First-principles data

Formula & Space group & Method & Crystal density [g/cm^3] & DOS at EF [per eV per atom] \\
\hline
NiRuSbO6 & P-42_1m & r2SCAN+U & 6.44 & 0.037 \\